Crystal, Space group, Case, Theory, Result
MnP-type NiSi, -, "Ga(Si) center, site fraction 1/16", DFT (PBEsol), lattice parameter along the a axis 5.117 Å; lattice parameter b 3.356 Å; c-axis length 5.529 Å; ⟨d⟩ from the doped site to its 8 NNs 2.471 Å; change in average atomic volume 0.604 %
Ta₃WSi₂, C2, "As(Si) center (next to 2 Si and 8 Ta), 8.33% As doping", DFT (PBE), lattice parameter along the a axis 7.971 Å; lattice parameter b 6.124 Å; c-axis length 7.959 Å; ⟨d⟩ from the doped site to its 10 NNs 2.649 Å; change in average atomic volume 0.369 %